First-principles data

rev-vdW-DF2//r²SCAN+rVV10 run on α-cristobalite SiO2(101) with 4.9 Q3 silanols (single Si-OH) per nm², reaction O-Fe(C5H5)* + H2S → O-Fe(SH)* + CpH (co-reactant's ligand exchange; following O-H* + FeCp2 → O-Fe(C5H5)* + CpH; the grafted Fe is bonded to one O and one OH of the surface), surface cell area 1.63 nm² (remark: r2SCAN+rVV10 missed its lab check on barriers) finished: activation barrier (from the adsorbed state) = 0.56 eV, transition-state energy (relative to the separated reactants) = 0.08 eV, reverse barrier (from the adsorbed products) = 0.96 eV, overall barrier (largest rise from any state to a later one, desorption included) = 1.04 eV
LAK on r²SCAN geometries run on a-InGaZnO (In:Ga:Zn = 1:3:6), Zn atom (bonded to 4 O; 2.05 Å from the defect) at an O vacancy (charge +2; the missing O was bonded to 1 Ga and 3 Zn; nearest metals Zn at 2.0 Å, Zn at 2.0 Å, Ga at 2.2 Å, Zn at 2.8 Å and Ga at 3.0 Å) (remark: such values missed their lab check; a learned potential made the glass; includes a lasting rearrangement of the glass; the sign means little, as η is near 1) finished: quadrupole coupling C_Q of ⁶⁷Zn = -17.8 MHz
r²SCAN+rVV10 run on amorphous InGaZnO4 surface with 6.9 OH groups per nm², band of the Si-H stretch of SiH2 bonded to two O (the lower in wavenumber of 2 such; one mode per cell) at the reacting site after the step O-H* + O-SiH2(NEt2)* → (O)2SiH2* + HNEt2 (earlier: SiH2(NEt2)2 binds at O-H and loses NEt2 as HNEt2), 1.2 nm² supercell (remark: such values missed their lab check in r2SCAN+rVV10; one small patch, and a learned potential made the glass; the product may have lower forms) finished: harmonic wavenumber = 2112 cm-1, anharmonic wavenumber (Morse estimate) = 2031 cm-1, harmonic wavenumber with D in place of H = 1518 cm-1
HSE06-D3(BJ)//r²SCAN+rVV10 run on amorphous HfO2 with 6.7 F per nm², ligand transfer F* + Ga(CH3)3 → CH3* + GaF(CH3)2, which hands CH3 to a top Hf atom (originally bonded to 5 F and 1 O), 1.19 nm² cell (remark: r2SCAN+rVV10 missed its lab check on barriers; a higher saddle may lie on the way; a lower path may exist; a more strongly bound state lies off this path; one patch of a glass that a learned potential made; the barrier may be largely the molecule's release from another site; the saddle may be that of another motion; the surface is metastable, as it has a lower form) finished: overall barrier (largest rise from any state to a later one, desorption included) = 1.98 eV
RPBE ΔSCF on r²SCAN+rVV10 geometries run on (111) surface of iridium with 25% of its fcc hollows occupied by oxygen in a 2×2 superstructure, Br atom (bonded to 3 Ir of the surface; Br-surface Ir 2.60 to 2.62 Å) of reacted SiBr4 (split into Br2Si (on Ir and O) and 2 × Br (on Ir)), coverage = 0.98/nm2 (remark: not checked against measurements; other products may be lower) finished: core-level Br 3d5/2 binding-energy shift (relative to Br bonded to Si in gaseous SiBr4, after adding the adsorbate-free surface's work function) = -1.84 eV
optB88-vdW//rev-vdW-DF2 run on reaction Pt(CH2CHCH2)2(g) → Pt(s) + 7/2 C(s) + 5/2 CH4(g) (remark: this method missed its lab check, putting depositions too far uphill) finished: electronic reaction energy = -4.19 eV, reaction free energy with each gas at 1 bar (200 °C) = -5.02 eV, reaction free energy with each gas at 1 bar (300 °C) = -5.17 eV, reaction free energy with each gas at 1 bar (400 °C) = -5.32 eV
HSE06 hybrid DFT run on wurtzite GaN in P63mc, Zn on Ga's site next to a vacancy of Ga, net spin 1 μB at charge +1 and 0 μB at charge 0 (remark: the same atoms are lower as another defect) finished: mass-weighted displacement ΔQ between the charge states (+1/0) = 1.86 amu^½ Å, largest displacement of an atom between the charge states (+1/0) = 0.14 Å
PBE0-D3(BJ)//ωB97X-D3(BJ) run on gas-phase dissociative ionization e⁻ + YCp2(SiH3) → YCp(SiH3)⁺ + Cp + 2 e⁻ (remark: not checked against measurements) finished: thermochemical threshold energy at 0 K = 10.10 eV
RPBE ΔSCF on r²SCAN+rVV10 geometries run on clean (110)-oriented RuAl surface, N atom (in C8H24N4Ta; bonded to 2 C and Ta, and to Ru of the surface; one of 2 alike) of reacted Ta(NMe2)5 (split into C8H24N4Ta (on Al and Ru), C2H5N (on Al and Ru) and H (on Ru)), coverage = 1.00/nm2 (remark: not checked against measurements; other products may be lower) finished: core-level N 1s binding-energy shift (relative to N bonded to 2 C and Ta in gaseous Ta(NMe2)5, a mean over 5 such atoms, after adding the adsorbate-free surface's work function) = 0.29 eV
r²SCAN on HSE06 geometries run on Si, substitutional bismuth impurity (BiSi), charge 0, spin 1/2, about Td symmetry, nucleus: Si with 4 Si at 2.35 to 2.36 Å, 5.78 Å from the atom with the most spin, mean of 12 alike (remark: the cell is far too small for this state) finished: net spin on the atom (in its Voronoi cell) = 0.004 electrons
HSE06-D3(BJ)//r²SCAN+rVV10 run on hydrogen-passivated Si0.5Ge0.5(100)-2×1 surface with a single H bonded to every dimer atom, etch step (*Ge)2(*SiH)Ge• + NF3(g) → (*Ge)2(*SiH)GeF + NF2(g) (the dangling bond taking F from NF3), 1.22 nm² supercell (remark: not checked against measurements; one random arrangement of the alloy) finished: adsorption energy before reaction (negative if bound) = -0.14 eV, reaction energy (from the separated reactants to the separated products) = -2.27 eV, reaction energy (from the separated reactants to the adsorbed products, before desorption) = -2.40 eV, desorption energy of the gaseous product = 0.13 eV
DD-r²SCAN run on monoclinic Ga2O3, fluorine-vacancy pair (FO–VGa), Ga site with 4 O neighbours at a mean 1.84 Å and O site with 3 Ga neighbours at a mean 1.91 Å, magnetic moment 3 μ_B at q = +1 and 2 μ_B at q = 0, metastable configuration at q = 0 (remark: the spin is unsure) finished: transition level above valence band (+1/0) = 1.91 eV, transition level below conduction band (+1/0) = 3.64 eV
harmonic transition-state theory on RPBE//rev-vdW-DF2 run on the reaction Ru(CH3)Cp(CO)2* → Ru(CH3)Cp(CO)* + CO* on Ru(0001) precovered with 7.5 CO per nm², 1.59 nm² cell (remark: may be too fast, as any rise to the separated fragments isn't counted) finished: log10 of the reaction probability per collision from the gas (300 °C, if the layer doesn't block it) = -21.9
HSE06 hybrid DFT run on Cl dopant at the O site of amorphous Ga-Zn-O with cation ratio Ga:Zn = 5:1, site average (remark: a learned potential made the glass; not checked against measurements) finished: Fermi level, counted upwards from the conduction band minimum, at which the ion takes two electrons and parts into a neutral O vacancy and a distant ion (charge +1) = -0.38 eV
HSE06 hybrid DFT run on an As vacancy with added O near the interface of Al2O3 on As-terminated GaAs(001), 0.7 Å into the GaAs from interface 1, the upper As-terminated (001) face of GaAs against Al2O3 (remark: one site in one model) finished: net spin moment (charge state 0) = 1 μB, length of the O atom's shortest bond, to Al (charge state 0) = 1.717 Å, intrinsic atomic orbital (IAO) charge of the O atom (charge state 0) = -0.95 e, largest Hirshfeld spin of one atom, on Ga (charge state 0) = 0.28 μB
rev-vdW-DF2 run on atomic S on the Si-terminated C49-TiSi2(021) surface, axes a < c < b, 1.2 S atoms/nm², most stable site (remark: the real surface would probably be partly covered by its own adatoms) finished: height of S above the clean surface's top atoms = 0.86 Å, distance from S to the nearest Si = 2.14 Å, distance from S to the nearest Ti = 2.52 Å, Bader charge of S = -1.09 e
HSE06 hybrid DFT run on interstitial H near the interface of GeO2 on Ge(110), 4.8 Å into the amorphous GeO2 from interface 2, bonded to 1 O at charge +1, bonded to 1 O at charge -1, Fermi level at the VBM of Ge, against H2 molecules (remark: one site in one model; the H stays a proton, with its electrons on the stack's own atoms; not checked against measurements) finished: formation energy (charge 0) = 1.22 eV
ωB97M-V/SMD//B3LYP-D4 run on the aqueous cleavage of the Si-H bond of Si(SiH3)2F-H (a cluster model of silicon) by NH2O⁻, 3 further explicit waters, etchant at 1 mol/L, associative path (remark: this method missed its lab check) finished: Gibbs energy of the reactant complex relative to the separated reactants (25 °C) = 21.5 kJ/mol, Gibbs energy of the first intermediate relative to the separated reactants (adduct, 25 °C) = -29.8 kJ/mol, Gibbs energy of the second transition state relative to the separated reactants (Si-O forms, 25 °C) = 12.9 kJ/mol, Gibbs energy of the second intermediate relative to the separated reactants (adduct, 25 °C) = -6.5 kJ/mol, Gibbs energy of the third transition state relative to the separated reactants (Si-H breaks and H transfer, 25 °C) = 31.0 kJ/mol, Gibbs energy of the product complex relative to the separated reactants (25 °C) = -116.4 kJ/mol
ωB97M-V/SMD//B3LYP-D4 run on aqueous cleavage of the Si-O bond of Si(OH)-O at a corner of the cube Si8O12, whose other corners bear H (a cluster model of SiO2) by HF, plus 3 explicit H2O, etchant conc. 1 M, proceeding associatively (remark: this method missed its lab check) finished: electronic energy of the first transition state relative to the separated reactants (Si-F forms and H transfer) = -1.2 kJ/mol, electronic energy of the intermediate relative to the separated reactants (adduct) = -9.6 kJ/mol, electronic energy of the second transition state relative to the separated reactants (Si-O breaks and 2 H transfers) = 5.1 kJ/mol
DD-RSH-CAM run on ZnO, silicon-for-oxygen substitution (SiO) finished: distance from the Si atom to its nearest neighbour, O (charge +6) = 1.62 Å, displacement of the Si atom from the lattice site (charge +6) = 2.66 Å, displacement of the Si atom from the lattice site (charge +4) = 2.74 Å, displacement of the Si atom from the lattice site (charge +2) = 2.90 Å
r2SCAN meta-GGA run on SiC (polytype 4H, P63mc) with 7.6×10²⁰ cm⁻³ of Tl impurities at 1.56% occupancy of the C sublattice, dopants: neutral and periodic, site: hexagonal, neighbors: 4 Si, lattice: undoped r2SCAN, site symmetry: 3m, SOC: off (remark: not checked against measurements; another form is close in energy, and other methods may prefer it) finished: magnetic moment per dopant = 1 μB, magnetic moment on Tl = 0.21 μB, magnetic moment on Tl's neighbors = 0.18 μB
HSE06 ΔSCF run on pseudomorphic Al0.25Ga0.75N/GaN(0001), N atom (bonded to 3 Ga at 1.87 to 2.00 Å and 1 Al at 1.94 Å; 3.2 Å from the defect's centre; 1.0 Å into the Al0.25Ga0.75N from the interface at the Ga face (0001) of GaN) at an N vacancy (charge +3; 1.6 Å into the GaN from the interface at the Ga face (0001) of GaN) in a stack (remark: atoms' shifts narrowly missed their lab check; one small model of the interface; the alloy is an ordered stand-in; includes this model's interface dipole) finished: core-level N 1s binding-energy shift (relative to the mean line inside the GaN without the defect) = 1.41 eV
HSE06 on r²SCAN+rVV10 geometries run on Sc-doped polar orthorhombic HfO2 (Pca2₁) with Sc on 6.25% of cation sites and charge-compensating vacancies on 1.56% of O sites, (111) layer under equibiaxial strain of -1%, one Hf30Sc2O63 special quasi-random cell, domain-wall-free polarization reversal through the tetragonal phase (remark: not checked against measurements) finished: switching barrier = 58.3 meV per formula unit
rev-vdW-DF2 run on CH3CHCH2N(CH3)CH3(ads) → CH3N(CH3)CH2CHCH2(ads) + H(ads) on Al-terminated Ni2Al3(10-11) (remark: not checked against measurements) finished: reaction energy (each species adsorbed separately) = -0.17 eV
RPBE run on Nb adatom on Mo(211) (remark: the same calculation in r2SCAN+rVV10 missed its lab check on metal adatoms) finished: adsorption energy from the free atom (negative if bound) = -6.048 eV
G0W0@ωB97X-D3(BJ)//ωB97X-D3(BJ) run on gaseous SiH2(PH3), name: dihydrido(phosphine)silicon finished: binding energy of occupied level 1 (counted from the highest, with levels of like energy grouped) = 8.1 eV, binding energy of occupied level 2 (counted from the highest, with levels of like energy grouped) = 11.2 eV, binding energy of occupied level 3 (counted from the highest, with levels of like energy grouped) = 11.5 eV, binding energy of occupied level 4 (counted from the highest, with levels of like energy grouped) = 15.1 eV, binding energy of occupied level 5 (counted from the highest, with levels of like energy grouped) = 16.6 eV
PBEsol ΔSCF on r²SCAN geometries run on 4H-SiC in P63mc, cobalt interstitial defect (Co_i), 4H polytype, charge -1, atom: C with 4 Si at 1.87 to 1.89 Å, 4.8 Å from the defect (remark: such values missed their lab check) finished: core-level C 1s binding-energy shift (relative to the same site in the perfect crystal) = -0.37 eV, core-level C 1s binding-energy shift (relative to the mean over C's sites in the perfect crystal) = -0.34 eV
LC-ωPBE-D3(BJ)/SMD//B3LYP-D4 run on Si–Cl hydrolysis of SiCl2(OH)-Cl (aqueous, HF-assisted), plus 3 explicit H2O, etchant conc. 1 M, proceeding associatively (remark: this method missed its lab check; another of the molecules may react from a side branch more easily) finished: Gibbs energy barrier at 25 °C (largest rise from the reactants or any minimum reached first) = 51.9 kJ/mol
r2SCAN meta-GGA run on InAs in F-43m, under uniaxial strain perpendicular to (110), in-plane lattice parameters fixed finished: true tensile stress (at 18% tensile strain) = 10.7 GPa, true tensile stress (at 21% tensile strain) = 11.2 GPa, true tensile stress (at 24% tensile strain) = 11.3 GPa, true tensile stress (at 27% tensile strain) = 11.3 GPa, true tensile stress (at 30% tensile strain) = 11.1 GPa
r2SCAN meta-GGA run on AlN, zinc-vacancy pair (ZnAl–VN), charge -2, atom: N with 3 Al at 1.83 to 1.86 Å and 1 Zn at 2.08 Å, 2.1 Å from the defect (remark: leaves out electrons in basins with no nucleus) finished: Bader charge of N (ground state) = -2.27 e, change in the Bader charge of N (from the perfect crystal) = 0.14 e
binary-encounter-Bethe (BEB) theory on G0W0 levels//ωB97X-D3(BJ) run on gaseous ZrCl2(OiPr), name: dichloro(isopropoxo)zirconium (remark: not checked against measurements) finished: total electron-impact ionization cross section at 50 eV = 20.8 Å², total electron-impact ionization cross section at 70 eV = 21.8 Å², total electron-impact ionization cross section at 100 eV = 21.2 Å², total electron-impact ionization cross section at 200 eV = 16.7 Å², total electron-impact ionization cross section at 500 eV = 9.72 Å², total electron-impact ionization cross section at 1000 eV = 5.88 Å²
r²SCAN on HSE06 geometries run on c-In2O3, gallium-oxygen pair (Ga_In–O_i), charge +1, spin 1/2, on the In site with 6 O at a mean 2.19 Å, about C1 symmetry, nucleus: In with 6 O at 2.09 to 2.23 Å, 3.17 Å from the atom with the most spin (remark: the isotropic part lacks core polarization) finished: isotropic ¹¹⁵In hyperfine coupling a = -27.6 MHz, axial ¹¹⁵In hyperfine coupling b (A∥ = a + 2b) = 0.59 MHz